Relaxed structures from a DFT study of an In vacancy near the interface of pseudomorphic In0.5Ga0.5As on InP(001)

They can include metastable forms and reference structures, such as a clean host or a free molecule. Learned potentials proposed many of the starting structures, and made any amorphous part.

A periodic cell (As56Ga24In71P40, charge +3), relaxed in r2SCAN:
191
Lattice="11.8138 0 0 0 11.8138 0 0 0 35.5036" pbc="T T T"
As 4.357 1.588 0.76
As 10.263 1.591 0.772
As 1.515 4.357 0.757
As 7.422 4.356 0.773
As 4.355 7.497 0.772
As 10.268 7.491 0.765
As 1.514 10.262 0.773
As 7.414 10.271 0.757
In 5.888 0.021 2.215
In 11.795 0.017 2.218
Ga 2.936 2.971 2.241
In 5.891 5.927 2.218
In 11.8 5.922 2.214
Ga 8.841 8.88 2.237
Ga 8.843 2.971 2.253
Ga 2.936 8.877 2.253
As 1.591 1.474 3.683
As 7.496 1.473 3.688
As 4.29 4.459 3.683
As 10.2 4.46 3.687
As 1.59 7.378 3.688
As 7.499 7.384 3.683
As 4.292 10.368 3.687
As 10.194 10.364 3.683
In 5.894 2.967 5.138
In 11.804 2.965 5.139
In 5.897 8.873 5.138
In 11.801 8.872 5.137
Ga 2.942 0.012 5.165
Ga 8.848 0.009 5.165
Ga 2.943 5.916 5.165
Ga 8.851 5.92 5.164
As 4.312 1.484 6.614
As 10.219 1.483 6.612
As 1.583 4.435 6.615
As 7.49 4.437 6.614
As 4.313 7.39 6.612
As 10.219 7.391 6.614
As 1.582 10.342 6.614
As 7.489 10.342 6.616
In 5.901 0.006 8.084
In 11.808 0.005 8.084
Ga 2.949 2.957 8.068
Ga 8.855 2.956 8.066
In 5.902 5.913 8.084
In 11.809 5.912 8.083
Ga 2.949 8.864 8.066
Ga 8.856 8.864 8.068
As 1.597 1.482 9.544
As 7.504 1.481 9.545
As 4.31 4.423 9.543
As 10.218 4.422 9.542
As 1.597 7.388 9.543
As 7.505 7.389 9.544
As 4.311 10.329 9.543
As 10.217 10.329 9.543
In 0.003 2.953 11.006
In 5.908 2.951 11.005
Ga 2.955 5.903 10.991
Ga 8.861 5.901 10.989
In 0.003 8.859 11.005
In 5.911 8.86 11.007
Ga 2.955 11.811 10.989
Ga 8.862 11.808 10.992
As 4.324 1.456 12.473
As 10.232 1.454 12.47
As 1.597 4.435 12.478
As 7.502 4.435 12.473
As 4.325 7.363 12.47
As 10.232 7.361 12.47
As 1.596 10.344 12.473
As 7.504 10.341 12.481
Ga 2.963 2.941 13.899
Ga 8.866 2.938 13.889
In 5.911 5.896 13.949
Ga 8.873 8.844 13.898
Ga 2.965 8.853 13.89
In 0.006 5.899 13.951
In 0.01 11.808 13.951
In 5.912 11.807 13.954
As 1.619 1.487 15.41
As 7.52 1.496 15.405
As 4.321 4.384 15.407
As 10.222 4.379 15.396
As 1.62 7.401 15.397
As 7.521 7.392 15.404
As 4.312 10.296 15.404
As 10.23 10.293 15.403
Ga 2.963 5.889 16.806
Ga 8.863 5.868 16.807
Ga 2.972 11.8 16.83
Ga 8.867 11.79 16.804
In 0.017 2.942 16.876
In 5.919 2.936 16.894
In 0.038 8.86 16.879
In 5.928 8.855 16.872
As 10.291 1.349 18.309
As 4.388 1.355 18.341
As 1.568 4.504 18.319
As 4.387 7.271 18.309
As 10.291 7.265 18.281
As 7.455 10.431 18.326
As 7.474 4.491 18.352
As 1.579 10.411 18.357
In 8.885 8.828 19.801
In 0.022 0.001 19.905
In 2.971 2.931 19.866
In 8.86 2.862 19.873
In 0.006 5.895 19.856
In 5.898 5.878 19.894
In 3.04 8.857 19.882
In 5.924 11.795 19.94
P 1.495 1.474 21.398
P 4.462 4.378 21.395
P 10.408 4.356 21.359
P 1.516 7.335 21.364
P 7.385 7.433 21.373
P 10.309 10.296 21.38
P 7.402 1.427 21.464
P 4.509 10.291 21.465
In 8.605 5.604 22.541
In 0.3 9.111 22.604
In 2.999 0.011 22.854
In 0.012 2.889 22.895
In 5.903 2.913 22.896
In 3.021 5.891 22.852
In 8.878 11.741 22.941
In 5.98 8.839 22.98
P 1.519 4.401 24.31
P 4.467 1.431 24.383
P 10.325 1.458 24.362
P 7.385 4.437 24.383
P 4.434 7.38 24.361
P 1.495 10.361 24.393
P 7.509 10.221 24.603
In 8.861 2.929 25.832
In 5.962 5.997 25.839
In 2.984 8.86 25.835
P 8.86 8.869 25.837
In 11.724 11.763 25.845
In 2.991 2.917 25.856
In 5.919 11.803 25.926
In 0.286 5.628 26.098
P 7.497 7.655 27.19
P 10.069 10.227 27.195
P 1.409 1.465 27.285
P 7.351 1.536 27.326
P 10.283 4.448 27.311
P 4.447 4.498 27.283
P 1.462 7.443 27.316
P 4.375 10.37 27.329
In 2.896 0.039 28.817
In 8.766 0.018 28.808
In 11.792 2.947 28.823
In 5.87 3.012 28.814
In 2.966 5.93 28.825
In 8.861 6.029 28.768
In 11.693 8.862 28.768
In 5.895 8.956 28.805
P 4.391 1.52 30.248
P 10.289 1.479 30.233
P 1.463 4.444 30.242
P 7.376 4.515 30.2
P 4.435 7.436 30.233
P 1.39 10.345 30.201
P 10.302 7.422 30.295
P 7.354 10.366 30.306
In 11.778 0.018 31.736
In 8.829 3.004 31.732
In 5.892 5.944 31.735
In 11.804 5.918 31.744
In 2.906 8.893 31.73
In 5.859 0.049 31.755
In 2.93 2.979 31.78
In 8.828 8.894 31.815
P 1.442 1.473 33.2
P 7.358 1.506 33.191
P 4.418 4.484 33.2
P 10.316 4.468 33.198
P 1.459 7.389 33.197
P 7.349 7.385 33.227
P 4.384 10.382 33.192
P 10.32 10.391 33.227
In 2.922 0.022 34.734
In 8.831 0.043 34.731
In 5.886 2.986 34.679
In 11.788 2.971 34.675
In 2.938 5.934 34.729
In 8.841 5.923 34.736
In 5.865 8.892 34.676
In 11.799 8.881 34.681

A periodic cell (As56Ga24In71P40, charge +3), relaxed in r2SCAN:
191
Lattice="11.8138 0 0 0 11.8138 0 0 0 35.5036" pbc="T T T"
As 4.39 1.55 0.757
As 10.296 1.55 0.773
As 1.548 4.319 0.76
As 7.455 4.316 0.772
As 10.305 7.449 0.757
As 4.391 7.459 0.773
As 1.55 10.224 0.772
As 7.45 10.229 0.765
Ga 2.968 2.937 2.241
In 0.018 5.887 2.215
In 5.925 5.89 2.218
Ga 8.878 8.841 2.237
In 0.014 11.794 2.218
In 5.919 11.8 2.215
Ga 8.875 2.936 2.253
Ga 2.969 8.844 2.253
As 1.615 1.448 3.683
As 7.519 1.447 3.687
As 4.314 4.433 3.683
As 10.223 4.434 3.687
As 1.614 7.353 3.687
As 7.525 7.357 3.683
As 4.316 10.342 3.687
As 10.22 10.337 3.683
In 0.012 2.942 5.138
In 5.917 2.944 5.139
In 0.01 8.849 5.138
In 5.92 8.85 5.137
Ga 2.965 5.896 5.165
Ga 8.873 5.899 5.165
Ga 2.964 11.805 5.165
Ga 8.87 11.802 5.164
As 4.324 1.473 6.615
As 10.231 1.472 6.614
As 1.595 4.424 6.614
As 7.502 4.426 6.612
As 4.325 7.38 6.613
As 10.231 7.38 6.616
As 1.594 10.332 6.613
As 7.502 10.331 6.614
Ga 2.958 2.952 8.067
Ga 8.865 2.953 8.066
In 0.006 5.904 8.084
In 5.913 5.904 8.084
Ga 2.958 8.859 8.066
Ga 8.865 8.859 8.068
In 0.006 11.81 8.084
In 5.912 11.811 8.083
As 1.598 1.486 9.543
As 7.503 1.487 9.542
As 4.311 4.426 9.544
As 10.217 4.428 9.544
As 1.597 7.393 9.543
As 7.505 7.394 9.543
As 4.31 10.334 9.543
As 10.217 10.334 9.544
Ga 2.953 0.007 10.991
Ga 8.861 0.008 10.989
In 0 2.958 11.005
In 5.906 2.956 11.007
Ga 2.953 5.912 10.989
Ga 8.86 5.915 10.992
In 5.905 8.864 11.005
In 11.811 8.863 11.007
As 4.311 1.475 12.478
As 10.22 1.474 12.473
As 1.584 4.454 12.472
As 7.49 4.456 12.47
As 4.312 7.38 12.473
As 10.217 7.382 12.481
As 1.583 10.361 12.47
As 7.49 10.363 12.47
In 11.811 0.013 13.949
Ga 2.945 2.969 13.899
Ga 8.856 2.972 13.89
Ga 2.943 8.871 13.89
Ga 8.849 8.879 13.898
In 5.902 0.011 13.952
In 5.899 5.915 13.951
In 11.81 5.917 13.954
As 1.587 1.527 15.406
As 7.5 1.531 15.396
As 4.289 4.423 15.41
As 10.202 4.415 15.405
As 1.596 7.428 15.404
As 7.492 7.432 15.403
As 4.288 10.323 15.397
As 10.202 10.333 15.404
Ga 2.944 0.021 16.806
Ga 8.859 0.042 16.808
Ga 2.936 5.925 16.829
Ga 8.855 5.934 16.804
In 5.89 2.967 16.876
In 11.802 2.974 16.894
In 5.869 8.863 16.879
In 11.793 8.868 16.872
As 4.339 1.406 18.32
As 1.519 4.555 18.34
As 7.43 4.561 18.308
As 10.267 7.293 18.327
As 1.521 10.452 18.309
As 7.431 10.459 18.281
As 10.247 1.419 18.353
As 4.328 7.313 18.358
In 8.834 8.894 19.802
In 0.008 0.029 19.895
In 5.901 0.014 19.857
In 2.934 2.977 19.866
In 8.861 3.048 19.873
In 5.883 5.907 19.905
In 11.797 5.927 19.94
In 2.868 8.867 19.883
P 1.444 1.53 21.395
P 7.313 1.555 21.358
P 4.411 4.434 21.397
P 7.41 7.426 21.38
P 10.335 10.289 21.373
P 4.393 10.387 21.365
P 10.318 4.483 21.464
P 1.398 7.432 21.465
In 9.114 0.304 22.539
In 5.605 8.61 22.606
In 2.885 0.017 22.852
In 0.001 2.993 22.896
In 5.892 3.018 22.895
In 2.905 5.896 22.854
In 8.84 5.98 22.941
In 11.739 8.881 22.98
P 4.386 1.507 24.31
P 10.332 1.47 24.383
P 7.393 4.45 24.362
P 1.437 4.476 24.383
P 4.409 7.359 24.394
P 1.471 10.341 24.36
P 10.208 7.499 24.603
In 8.855 2.978 25.832
In 5.993 5.957 25.845
In 2.919 8.86 25.835
P 8.858 8.851 25.837
In 11.755 11.722 25.839
In 2.912 2.989 25.855
In 11.798 5.917 25.926
In 5.616 0.277 26.099
P 7.648 7.492 27.195
P 10.22 10.065 27.191
P 1.456 1.407 27.282
P 7.434 1.457 27.311
P 4.494 4.441 27.286
P 10.366 4.369 27.326
P 1.528 7.349 27.329
P 4.44 10.276 27.316
In 0.033 2.893 28.814
In 5.924 2.959 28.823
In 3.006 5.867 28.817
In 8.952 5.887 28.808
In 0.008 8.764 28.805
In 6.023 8.856 28.768
In 8.855 11.691 28.768
In 2.937 11.79 28.825
P 10.341 1.39 30.199
P 4.44 1.462 30.242
P 1.511 4.385 30.248
P 7.428 4.427 30.233
P 4.512 7.374 30.201
P 1.467 10.284 30.233
P 10.363 7.353 30.306
P 7.414 10.297 30.295
In 8.888 2.903 31.731
In 5.939 5.888 31.736
In 2.997 8.827 31.731
In 0.011 11.776 31.736
In 5.913 11.801 31.744
In 2.974 2.928 31.78
In 0.044 5.857 31.756
In 8.888 8.825 31.815
P 1.486 1.422 33.2
P 7.402 1.437 33.197
P 4.461 4.433 33.201
P 10.359 4.399 33.192
P 1.52 7.338 33.192
P 7.397 7.329 33.227
P 4.445 10.331 33.197
P 10.368 10.335 33.227
In 0.018 2.921 34.679
In 5.931 2.935 34.675
In 2.983 5.885 34.733
In 8.888 5.864 34.731
In 0.039 8.828 34.676
In 5.919 8.84 34.681
In 2.967 11.786 34.73
In 8.877 11.798 34.736

A periodic cell (As56Ga24In71P40, charge +3), relaxed in r2SCAN:
191
Lattice="11.8138 0 0 0 11.8138 0 0 0 35.5036" pbc="T T T"
As 4.357 1.548 0.763
As 10.273 1.561 0.769
As 1.511 4.321 0.764
As 7.427 4.32 0.776
As 4.358 7.465 0.775
As 10.268 7.455 0.767
As 1.524 10.236 0.769
As 7.417 10.231 0.768
Ga 2.942 2.942 2.25
In 5.9 5.9 2.228
In 11.808 5.897 2.228
In 5.897 11.808 2.228
In 11.808 11.808 2.225
Ga 8.854 2.942 2.261
Ga 8.847 8.846 2.251
Ga 2.942 8.854 2.261
As 1.596 1.455 3.691
As 7.502 1.454 3.691
As 4.294 4.436 3.684
As 10.204 4.438 3.691
As 1.595 7.361 3.692
As 7.502 7.361 3.692
As 4.296 10.346 3.691
As 10.201 10.343 3.681
In 11.809 8.86 5.149
In 5.903 2.953 5.15
In 11.811 2.952 5.152
Ga 2.951 5.903 5.173
Ga 8.858 5.903 5.176
In 5.904 8.859 5.153
Ga 2.951 11.811 5.175
Ga 8.858 11.808 5.172
As 4.317 1.475 6.618
As 10.223 1.474 6.617
As 1.587 4.43 6.619
As 7.493 4.43 6.619
As 4.316 7.381 6.618
As 10.224 7.382 6.618
As 1.587 10.337 6.618
As 7.495 10.337 6.619
In 0.004 0.005 8.096
In 5.911 0.005 8.097
Ga 2.957 2.957 8.077
Ga 8.863 2.956 8.077
In 0.004 5.912 8.097
In 5.91 5.912 8.098
Ga 2.956 8.863 8.078
Ga 8.864 8.864 8.077
As 1.602 1.491 9.548
As 7.508 1.49 9.549
As 4.314 4.427 9.547
As 10.222 4.428 9.548
As 1.601 7.397 9.549
As 7.509 7.398 9.548
As 4.316 10.334 9.548
As 10.222 10.334 9.546
Ga 2.964 0.01 11
Ga 8.871 0.009 11
In 0.011 2.966 11.018
In 5.915 2.964 11.019
Ga 2.962 5.915 11
Ga 8.869 5.919 11.001
In 0.009 8.873 11.019
In 5.919 8.872 11.02
As 4.328 1.474 12.479
As 10.237 1.473 12.475
As 1.601 4.457 12.48
As 7.505 4.459 12.476
As 4.33 7.379 12.475
As 10.234 7.384 12.48
As 1.6 10.365 12.476
As 7.511 10.363 12.481
Ga 2.969 2.969 13.909
Ga 8.876 2.971 13.897
Ga 2.97 8.877 13.898
Ga 8.879 8.88 13.914
In 0.019 0.02 13.964
In 5.925 0.017 13.963
In 0.015 5.928 13.963
In 5.919 5.922 13.965
As 1.62 1.525 15.413
As 7.528 1.53 15.401
As 4.32 4.417 15.415
As 10.226 4.418 15.399
As 1.622 7.435 15.403
As 7.522 7.43 15.409
As 4.322 10.322 15.401
As 10.236 10.332 15.417
Ga 2.982 0.018 16.82
Ga 8.886 0.039 16.822
Ga 2.968 5.932 16.824
Ga 8.878 5.922 16.817
In 0.018 2.982 16.888
In 5.931 2.971 16.894
In 0.039 8.892 16.895
In 5.919 8.879 16.891
As 4.391 1.395 18.33
As 10.288 1.429 18.34
As 7.473 4.545 18.334
As 1.558 4.557 18.33
As 4.374 7.31 18.337
As 10.299 7.306 18.304
As 1.594 10.456 18.342
As 7.469 10.467 18.306
In 8.894 8.896 19.822
In 5.94 0.018 19.908
In 0.048 0.052 19.889
In 2.977 2.979 19.855
In 8.889 3.004 19.905
In 0.013 5.942 19.907
In 5.918 5.919 19.903
In 3.001 8.891 19.909
P 7.406 7.441 21.344
P 10.383 10.352 21.332
P 1.503 1.537 21.391
P 7.415 1.493 21.406
P 4.456 4.427 21.396
P 10.354 4.502 21.44
P 1.46 7.443 21.406
P 4.526 10.332 21.439
In 3.008 0.039 22.808
In 8.953 0.014 22.813
In 5.925 2.944 22.845
In 2.939 5.923 22.799
In 0.033 3.012 22.851
In 8.862 6.035 22.855
In 6.029 8.867 22.898
In 0.014 8.953 22.858
P 10.358 1.525 24.312
P 7.444 4.459 24.326
P 4.438 7.431 24.319
P 1.54 10.376 24.312
P 4.489 1.452 24.357
P 1.463 4.504 24.358
P 7.656 10.239 24.447
P 10.225 7.647 24.45
In 5.603 5.606 25.534
In 11.799 11.8 25.714
In 2.905 2.906 25.782
In 8.856 2.928 25.808
In 11.76 5.999 25.805
In 2.926 8.858 25.806
P 8.864 8.871 25.806
In 5.997 11.761 25.804
P 10.216 10.215 27.033
P 1.429 1.431 27.259
P 7.387 1.468 27.279
P 4.379 4.379 27.327
P 10.345 4.426 27.253
P 1.467 7.39 27.279
P 4.426 10.344 27.252
In 11.743 8.844 28.68
In 8.843 11.745 28.681
In 2.911 0.006 28.766
In 0.006 2.911 28.766
In 5.887 2.887 28.767
In 2.886 5.888 28.768
In 9.117 5.606 29.077
In 5.61 9.115 29.071
P 10.306 1.416 30.175
P 4.397 1.458 30.243
P 1.455 4.395 30.243
P 1.413 10.304 30.175
P 7.319 4.374 30.27
P 4.378 7.321 30.268
P 10.324 7.426 30.261
P 7.425 10.32 30.259
In 5.882 0.004 31.744
In 0.005 5.882 31.746
In 11.795 11.796 31.702
In 2.933 2.933 31.77
In 8.855 2.868 31.758
In 5.896 5.895 31.785
In 8.835 8.835 31.832
In 2.869 8.855 31.755
P 1.447 1.43 33.189
P 7.362 1.428 33.22
P 4.41 4.429 33.213
P 10.315 4.417 33.175
P 1.448 7.346 33.22
P 7.359 7.342 33.242
P 4.399 10.333 33.174
P 10.336 10.355 33.206
In 5.89 2.941 34.694
In 11.8 2.935 34.67
In 2.942 5.89 34.749
In 8.858 5.869 34.744
In 5.868 8.859 34.688
In 11.793 8.856 34.697
In 2.934 11.8 34.724
In 8.855 11.793 34.753

A periodic cell (As56Ga24In71P40, charge +1), relaxed in r2SCAN:
191
Lattice="11.8138 0 0 0 11.8138 0 0 0 35.5036" pbc="T T T"
As 4.341 1.586 0.731
As 10.25 1.589 0.748
As 1.501 4.353 0.734
As 7.408 4.357 0.75
As 4.342 7.495 0.748
As 10.246 7.492 0.732
As 7.4 10.268 0.73
As 1.499 10.261 0.75
In 5.877 0.021 2.187
In 11.785 0.018 2.195
Ga 2.927 2.968 2.217
Ga 8.834 2.971 2.229
In 5.881 5.928 2.196
In 11.786 5.924 2.183
Ga 2.927 8.876 2.229
Ga 8.831 8.879 2.212
As 1.587 1.47 3.673
As 7.491 1.468 3.675
As 4.287 4.453 3.671
As 10.197 4.457 3.674
As 1.583 7.373 3.673
As 7.495 7.38 3.672
As 4.289 10.364 3.674
As 10.191 10.36 3.67
In 5.894 2.964 5.132
In 11.803 2.963 5.132
In 5.896 8.871 5.132
In 11.8 8.869 5.13
Ga 2.942 0.007 5.158
Ga 8.847 0.005 5.158
Ga 2.941 5.911 5.157
Ga 8.851 5.916 5.157
As 4.318 1.476 6.615
As 10.225 1.475 6.613
As 1.588 4.427 6.617
As 7.495 4.429 6.615
As 4.319 7.382 6.613
As 10.225 7.383 6.615
As 1.587 10.335 6.615
As 7.495 10.334 6.619
In 0.004 -0.001 8.096
In 5.911 0 8.095
Ga 2.959 2.949 8.079
Ga 8.866 2.949 8.077
In 0.005 5.906 8.095
In 5.913 5.908 8.096
Ga 2.959 8.856 8.077
Ga 8.866 8.856 8.08
As 1.612 1.472 9.56
As 7.519 1.472 9.559
As 4.327 4.411 9.557
As 10.234 4.41 9.557
As 1.612 7.379 9.558
As 7.521 7.378 9.563
As 4.327 10.318 9.557
As 10.233 10.317 9.558
In 0.022 2.944 11.037
In 5.927 2.942 11.036
Ga 2.975 5.893 11.017
Ga 8.885 5.891 11.022
In 0.021 8.848 11.036
In 5.929 8.852 11.037
Ga 2.975 11.8 11.019
Ga 8.88 11.798 11.018
As 4.35 1.44 12.503
As 10.256 1.439 12.497
As 1.623 4.423 12.504
As 7.528 4.421 12.502
As 4.349 7.347 12.497
As 10.264 7.343 12.506
As 1.62 10.329 12.502
As 7.528 10.33 12.507
Ga 2.991 2.931 13.943
Ga 8.897 2.925 13.938
Ga 2.992 8.836 13.937
Ga 8.899 8.832 13.941
In 0.048 5.886 14.01
In 5.943 5.886 13.993
In 0.034 11.792 13.995
In 5.944 11.796 14.005
As 1.645 1.474 15.442
As 4.359 4.369 15.444
As 10.257 4.364 15.439
As 7.551 7.38 15.443
As 4.348 10.273 15.442
As 10.262 10.272 15.443
As 7.557 1.479 15.452
As 1.67 7.381 15.455
In 0.047 2.919 16.939
Ga 3.036 5.879 16.892
Ga 8.905 5.864 16.87
In 0.059 8.826 16.939
In 5.955 8.83 16.941
Ga 3.002 11.782 16.871
Ga 8.91 11.771 16.874
In 5.962 2.933 16.953
As 4.426 1.336 18.366
As 10.314 1.34 18.373
As 1.605 4.493 18.355
As 7.517 4.487 18.398
As 4.493 7.223 18.418
As 10.316 7.253 18.352
As 1.616 10.382 18.382
As 7.497 10.396 18.381
In 3.025 2.926 19.907
In 0.016 5.832 19.932
In 3.078 8.828 19.925
In 8.879 8.783 19.926
In 8.906 2.895 19.968
In 0.056 11.775 19.951
In 5.959 11.778 19.983
In 6.081 5.894 20.077
P 1.551 1.434 21.396
P 4.512 4.382 21.416
P 10.401 4.363 21.431
P 1.546 7.316 21.371
P 10.339 10.28 21.43
P 7.425 1.42 21.488
P 4.559 10.253 21.49
P 7.622 7.324 21.611
In 0.244 8.981 22.694
In 0.083 2.899 22.862
In 5.987 2.967 22.932
In 3.016 5.843 22.884
In 3.038 11.794 22.875
In 6.051 8.783 22.988
In 8.908 11.755 22.981
In 9.308 5.955 23.177
P 1.477 4.43 24.331
P 7.469 4.508 24.347
P 4.464 1.479 24.369
P 10.326 1.518 24.366
P 4.423 7.389 24.361
P 1.479 10.358 24.382
P 7.485 10.257 24.619
In 11.484 5.976 25.383
In 2.937 2.964 25.82
In 5.974 5.975 25.793
In 2.902 8.817 25.847
In 11.706 11.787 25.811
In 5.863 0.008 25.911
In 8.812 2.975 25.863
P 8.826 8.924 25.865
P 1.236 7.331 27.077
P 10.316 4.525 27.204
P 7.464 7.669 27.188
P 10.049 10.277 27.208
P 1.396 1.476 27.264
P 7.307 1.534 27.326
P 4.42 4.515 27.253
P 4.328 10.357 27.304
In 2.806 5.953 28.642
In 11.758 3.022 28.709
In 8.863 6.006 28.689
In 11.699 8.825 28.656
In 2.866 0.037 28.781
In 8.741 0.044 28.8
In 5.83 3.03 28.781
In 5.848 8.948 28.776
P 4.329 7.412 30.138
P 4.361 1.524 30.227
P 10.282 1.531 30.184
P 1.431 4.462 30.197
P 7.352 4.531 30.166
P 10.28 7.433 30.241
P 1.351 10.329 30.154
P 7.319 10.367 30.283
In 5.826 5.959 31.649
In 11.745 0.03 31.663
In 5.833 0.054 31.721
In 2.894 2.996 31.725
In 8.806 3.019 31.683
In 11.771 5.934 31.685
In 2.874 8.889 31.67
In 8.808 8.89 31.758
P 1.415 1.474 33.161
P 7.34 1.514 33.164
P 4.392 4.49 33.166
P 10.295 4.48 33.17
P 1.432 7.391 33.168
P 7.306 7.383 33.173
P 4.354 10.376 33.159
P 10.298 10.397 33.186
In 5.866 2.995 34.639
In 11.767 2.976 34.634
In 5.846 8.893 34.634
In 11.778 8.89 34.639
In 2.897 0.025 34.688
In 8.813 0.045 34.69
In 2.915 5.939 34.69
In 8.806 5.931 34.685

A periodic cell (As56Ga24In71P40, charge +1), relaxed in r2SCAN:
191
Lattice="11.8138 0 0 0 11.8138 0 0 0 35.5036" pbc="T T T"
As 4.425 1.601 0.736
As 10.324 1.607 0.739
As 1.573 4.378 0.739
As 7.483 4.371 0.729
As 4.418 7.513 0.735
As 10.328 7.511 0.735
As 1.597 10.285 0.724
As 7.482 10.283 0.737
In 0.043 0.026 2.177
In 5.941 0.023 2.192
Ga 2.988 2.979 2.216
Ga 8.893 2.983 2.22
In 0.03 5.933 2.192
In 5.94 5.929 2.182
Ga 2.99 8.888 2.22
Ga 8.898 8.891 2.217
As 1.633 1.486 3.666
As 7.54 1.488 3.668
As 4.334 4.471 3.666
As 10.24 4.471 3.672
As 1.632 7.395 3.667
As 7.54 7.393 3.662
As 4.334 10.378 3.672
As 10.248 10.381 3.663
In 0.02 2.968 5.129
In 5.926 2.969 5.129
In 0.02 8.877 5.13
In 5.928 8.873 5.128
Ga 2.974 0.018 5.155
Ga 8.885 0.02 5.151
Ga 2.974 5.926 5.153
Ga 8.879 5.927 5.154
As 4.334 1.493 6.612
As 10.241 1.493 6.612
As 1.604 4.447 6.608
As 7.51 4.447 6.609
As 4.333 7.4 6.611
As 10.241 7.4 6.61
As 1.604 10.354 6.611
As 7.513 10.354 6.606
In 0.005 0.005 8.094
In 5.913 0.004 8.091
Ga 2.959 2.963 8.074
Ga 8.866 2.963 8.075
In 0.004 5.912 8.093
In 5.911 5.912 8.093
Ga 2.959 8.87 8.076
Ga 8.866 8.87 8.073
As 1.597 1.492 9.552
As 7.504 1.49 9.554
As 4.31 4.429 9.554
As 10.218 4.429 9.556
As 1.595 7.399 9.554
As 7.503 7.399 9.55
As 4.312 10.336 9.556
As 10.217 10.335 9.554
Ga 2.943 0.001 11.016
In 5.895 2.948 11.034
In 11.805 2.949 11.034
Ga 2.943 5.906 11.015
Ga 8.849 5.908 11.015
In 5.898 8.854 11.033
In 11.801 8.856 11.036
Ga 8.851 11.811 11.016
As 4.302 1.459 12.5
As 10.212 1.456 12.498
As 1.575 4.442 12.497
As 7.479 4.444 12.495
As 4.304 7.364 12.497
As 10.206 7.366 12.5
As 7.483 10.345 12.498
As 1.571 10.352 12.497
Ga 2.929 2.944 13.941
Ga 8.836 2.942 13.93
Ga 8.834 8.848 13.946
Ga 2.929 8.85 13.931
In 5.879 5.89 13.999
In 11.787 5.893 13.993
In 5.882 11.797 13.993
In 11.788 11.8 14.004
As 1.573 1.498 15.447
As 7.48 1.495 15.431
As 4.274 4.386 15.449
As 10.182 4.382 15.434
As 1.571 7.404 15.431
As 7.473 7.396 15.449
As 4.275 10.291 15.435
As 10.18 10.293 15.45
In 5.871 2.921 16.939
In 11.772 2.937 16.945
Ga 2.905 5.892 16.871
Ga 8.821 5.873 16.869
In 5.855 8.834 16.946
In 11.783 8.838 16.943
Ga 2.92 11.79 16.871
Ga 8.815 11.8 16.873
As 4.327 1.349 18.375
As 10.229 1.359 18.375
As 1.493 4.517 18.38
As 7.419 4.478 18.377
As 4.289 7.275 18.383
As 10.233 7.252 18.358
As 1.51 10.415 18.376
As 7.386 10.424 18.367
In 2.896 2.916 19.92
In 5.836 5.856 19.932
In 8.813 8.839 19.887
In 8.811 2.897 19.966
In 11.748 5.878 19.989
In 2.879 8.838 19.976
In 5.832 11.766 20.002
In 11.775 11.793 19.971
P 4.378 4.371 21.422
P 7.308 7.375 21.362
P 10.297 10.278 21.41
P 7.345 1.395 21.482
P 1.421 1.469 21.453
P 10.296 4.37 21.472
P 1.346 7.406 21.491
P 4.349 10.301 21.509
In 8.744 5.881 22.838
In 5.837 2.883 22.895
In 2.868 5.871 22.853
In 5.855 8.777 22.897
In 8.867 11.721 22.948
In 11.759 2.888 22.972
In 11.704 8.894 23.011
In 2.816 11.776 22.989
P 7.322 4.39 24.324
P 4.328 7.357 24.342
P 4.417 1.393 24.398
P 1.401 4.449 24.386
P 10.315 1.372 24.457
P 10.046 7.453 24.454
P 7.467 10.068 24.465
P 1.266 10.388 24.56
In 5.867 5.904 25.747
In 2.936 2.95 25.826
In 8.821 2.941 25.786
In 11.705 5.944 25.847
P 8.817 8.809 25.798
In 2.914 8.9 25.807
In 5.971 11.749 25.862
In 11.504 11.711 26.262
P 7.476 7.476 27.031
P 7.467 1.414 27.299
P 1.467 1.485 27.305
P 4.463 4.429 27.278
P 10.33 4.39 27.286
P 1.455 7.398 27.27
P 4.431 10.328 27.291
In 9.277 11.761 28.483
In 3.01 0.071 28.746
In 5.981 2.949 28.741
In 8.908 5.974 28.658
In 6.044 8.938 28.691
In 0.075 3 28.8
In 3.014 5.937 28.756
In 0.189 8.823 28.915
P 7.615 10.414 30.054
P 4.494 1.517 30.228
P 10.387 1.518 30.214
P 1.55 4.484 30.245
P 7.436 4.502 30.16
P 10.339 7.442 30.198
P 4.534 7.45 30.155
P 1.56 10.421 30.266
In 6.063 0.026 31.588
In 0.027 0.07 31.72
In 3.018 2.988 31.736
In 8.905 3.012 31.678
In 5.955 5.946 31.668
In 0.054 5.957 31.691
In 3.068 8.894 31.716
In 8.887 8.932 31.712
P 7.444 1.502 33.145
P 4.558 10.418 33.124
P 1.532 1.498 33.19
P 4.494 4.498 33.174
P 10.385 4.498 33.16
P 1.54 7.418 33.156
P 7.426 7.404 33.157
P 10.387 10.393 33.183
In 0.043 2.996 34.638
In 5.958 2.979 34.627
In 0.056 8.899 34.64
In 5.959 8.894 34.635
In 3.037 0.028 34.665
In 8.904 0.044 34.687
In 2.998 5.943 34.688
In 8.904 5.949 34.683
